First-principles data

InAs(110) [F-43m] grown on GaSb(110) [F-43m] by r2SCAN+rVV10 → work of separation (WoS) 1.39 J/m^2, shortest interfacial contact distance 2.46 angstrom, interfacial dipole 0.02 eV
Si3Ge(112) [P-4m2] [diamond structure (110)] grown on ZnAl2O4(110) [Fd-3m] by r2SCAN+rVV10 → work of interfacial separation 1.59 J/m^2, shortest interfacial contact distance 1.74 angstrom, interfacial dipole 0.45 eV
V(110) on BaO(110) (rock salt structure) by r2SCAN+rVV10 (remark: this method failed a lab check: a work of adhesion's change between two substrates) → work of separation (WoS) 1.97 J/m^2, min(W_sep, 2γ_metal) 1.97 J/m^2, contact angle θ 109 deg
NiO(100) [Fm-3m] grown on RbN3(112) [I4/mcm] by r2SCAN+rVV10 → work of interfacial separation 0.63 J/m^2, shortest interfacial contact distance 2.12 angstrom, interfacial dipole 1.57 eV
C2/m TaTe2(20-1) on Fm-3m NiSi2(111) by r2SCAN+rVV10 → work of interfacial separation 0.73 J/m^2, shortest interfacial contact distance 2.63 angstrom, work function of TaTe2 minus that of NiSi2 0.24 eV
Y2BiO2(101) [I4/mmm] grown on AlN(11-20) [P6_3mc] by r2SCAN+rVV10 (remark: this method failed a lab check: work of separation) → work of interfacial separation 1.79 J/m^2
FeAl3Si2(110) [Pbcn] grown on ScNi2(111) [Fd-3m] by r2SCAN+rVV10 → work of interfacial separation 4.06 J/m^2, shortest interfacial contact distance 2.21 angstrom, work function of FeAl3Si2 minus that of ScNi2 -0.07 eV
TmMg(100) [Pm-3m] grown on NdB3O6(10-1) [C2/c] by r2SCAN+rVV10 (remark: this method failed a lab check: work of separation) → work of interfacial separation 1.07 J/m^2
stack of two CoCl2O8 monolayers by r2SCAN+rVV10 → interlayer separation energy 0.192 J/m^2, shear stiffness 54.2 GPa/nm, interlayer gap measured between outermost atom centers 0.712 angstrom
TiN(001)/InTaO4(−111) (wolframite structure) by r2SCAN+rVV10 (remark: this method failed a lab check: a work of adhesion's change between two substrates) → work of separation (WoS) 1.65 J/m^2, min(W_sep, 2γ_metal) 1.65 J/m^2, contact angle θ 94 deg
P63/mcm Zr5Ge3(10-10) on P-6m2 MoP(0001) by r2SCAN+rVV10 → work of interfacial separation 4.37 J/m^2, shortest interfacial contact distance 2.55 angstrom, work function of Zr5Ge3 minus that of MoP 0.13 eV
W5Si3(110) [I4/mcm] grown on PtCoO2(0001) [R-3m] by r2SCAN+rVV10 → work of interfacial separation 6.66 J/m^2, shortest interfacial contact distance 2.44 angstrom, work function of W5Si3 minus that of PtCoO2 -0.60 eV
AgAlSe2(110) [I-42d] grown on CdGeAs2(110) [I-42d], fit 3 by r2SCAN+rVV10 → work of separation (WoS) 0.66 J/m^2, shortest interfacial contact distance 2.40 angstrom, interfacial dipole 0.17 eV
LaCd(111) [Pm-3m] grown on CaCO3(10-14) [R-3c] by r2SCAN+rVV10 (remark: this method failed a lab check: work of separation) → work of interfacial separation 0.84 J/m^2
I-4 ZnAl2Te4(100) on F-43m ZnTe(100) by r2SCAN+rVV10 → work of interfacial separation 1.30 J/m^2, shortest interfacial contact distance 2.58 angstrom, interfacial dipole -0.32 eV
Be(0001) on YSi(010) (CrB structure) by r2SCAN+rVV10 → work of separation (WoS) 2.30 J/m^2, min(W_sep, 2γ_metal) 2.30 J/m^2, contact angle θ 81 deg, interface spacing 2.48 angstrom
ScAlN2(110) [Pmc2_1] [wurtzite (10-10)] grown on BaTiO3(11-20) [R3m] by r2SCAN+rVV10 → work of interfacial separation 1.49 J/m^2, shortest interfacial contact distance 1.84 angstrom, interfacial dipole 0.83 eV
MgWO4(010) [P2/c] grown on Mg4Ta2O9(0001) [P-3c1] by r2SCAN+rVV10 → work of interfacial separation 1.08 J/m^2, shortest interfacial contact distance 2.01 angstrom, interfacial dipole 0.76 eV
P4/nmm BiOCl(001) on R3m BaTiO3(11-20) by r2SCAN+rVV10 → work of interfacial separation 0.42 J/m^2, shortest interfacial contact distance 3.01 angstrom, interfacial dipole 0.38 eV
NbN(10-10) [P-6m2] grown on NdZn(110) [Pm-3m] by r2SCAN+rVV10 → work of interfacial separation 2.52 J/m^2, shortest interfacial contact distance 2.02 angstrom, work function of NbN minus that of NdZn 2.27 eV
ZnSnP2(100) [I-42d] grown on AlP(100) [F-43m], fit 2 by r2SCAN+rVV10 → work of separation (WoS) 2.61 J/m^2, shortest interfacial contact distance 2.34 angstrom, interfacial dipole -0.69 eV
Fm-3m Cs2ZrCl6(111) on P21/m V2O5(001) by r2SCAN+rVV10 → work of interfacial separation 0.18 J/m^2, shortest interfacial contact distance 3.19 angstrom, interfacial dipole -0.40 eV
Pb(001)/Ta2C(01−11) (anti-CdI2 structure) by r2SCAN+rVV10 → work of separation (WoS) 1.68 J/m^2, min(W_sep, 2γ_metal) 0.93 J/m^2, contact angle θ 0 deg, interface spacing 2.40 angstrom
Ti3InN(100) [Pm-3m] grown on SrO(100) [Fm-3m] by r2SCAN+rVV10 (remark: this method failed a lab check: work of separation) → work of interfacial separation 1.12 J/m^2